| formula | space group | case | theory | result |
|---|---|---|---|---|
| NbAs | I41md | (110) surface, 4.9 Å film | DFT-LDA | work function 4.91 eV |
| HgSe | - | slab model of the (110) surface, about 9 Å thick, with Te for the outermost Se | hybrid DFT (HSE06) | calculated band gap 1.17 eV |